Simulation summary

Mo in Im-3m, Ru on Mo's site at the coherent twin boundary on (112)
functional: DFT (r2SCAN)
remark: not checked against measurements
E<sub>seg</sub> at the site nearest the fault plane, negative for binding: -0.410 eV
segregation energy at the lowest-energy site near the fault (negative = bound): -0.446 eV

[GeF<sub>3</sub>(OH)<sub>2</sub>]- in aqueous media, singlet, trigonal-bipyramidal structure
functional: ωB97M-V/SMD//B3LYP-D4 with no outer waters
IAO net charge q(Ge): 1.85 e
mean partial charge per fluorine ligand in the intrinsic atomic orbital basis: -0.63 e
average OH ligand charge (IAO): -0.48 e
maximum hydrogen IAO charge: 0.408 e

second intermediate in the aqueous cleavage of the Si-O bond of Si(OSiH3)2(OH)-OSiH3 (a cluster model of SiO2) by H3PO4 with H3O⁺, 3 further explicit waters, etchant at 1 mol/L, its parts already together, associative path; at this point: adduct
functional: B3LYP-D4/C-PCM
Si–O distance to the leaving group: 1.631 Å

amorphous In-Ga-Zn oxide (In:Ga:Zn = 1:1:4), In atom (bonded to 5 O; 3.86 Å from the defect) at interstitial H (charge +1; as a hydroxyl; nearest metals Zn at 2.3 Å, Ga at 2.4 Å, Ga at 2.7 Å, Zn at 2.8 Å and Zn at 3.2 Å)
functional: HSE06 on r2SCAN geometries
remark: such values missed their lab check, which had only other elements; a learned potential made the glass; includes a lasting rearrangement of the glass
indium-115 quadrupolar coupling C_Q: 176 MHz

3-atom Rh cluster on bare C54-TiSi2(001), energetically lowest form found, including reactive binding to the surface
functional: RPBE
remark: the same calculation in r2SCAN+rVV10 missed its lab check; it reacts with the surface, and a lower structure may well be missing; the thin slab distorts; the surface is metastable, as it has a lower form
energy per metal atom referenced to the bulk phase of the metal: -0.76 eV
E<sub>b</sub>/n relative to isolated gas-phase atoms (positive = bound): 5.75 eV

aminated monoclinic HfO2(001), with 3.8 bridging NH2 and 3.8 bridging OH per nm², O atom (in C2H3O2; bonded to C; accepting an H bond from N) of reacted acetic acid (split into C2H3O2 (on Hf) and H (on N)), coverage 0.95 per nm²
functional: HSE06 ΔSCF on r2SCAN+rVV10 geometries
remark: not checked against measurements; the surface is metastable, as it has a lower form; other products may be lower
ΔE<sub>B</sub>(O 1s) relative to C-bonded O in AcOH gas: -2.01 eV

gas-phase reaction Cu(hfac)2(C2H4) → Cu(hfac)2 + C2H4, hfac: hexafluoroacetylacetonato
functional: ωB97M(2)//PBE0-D3(BJ)
remark: this method missed its lab check; a ligand is only loosely held
bond dissociation enthalpy at 298 K: 26.7 kJ mol⁻¹

N on O's site in amorphous In-Ga oxide (In:Ga = 1:1), at an O site originally bonded to Ga at 1.90 Å, Ga at 1.92 Å, In at 2.24 Å
functional: DFT (r2SCAN)
remark: a learned potential made the glass; not checked against measurements, and a related check on crystals missed; a single hole may be bound too weakly; one site in one model; may include the glass's own relaxation; includes a lasting rearrangement of the glass
effective correlation energy U: 0.05 eV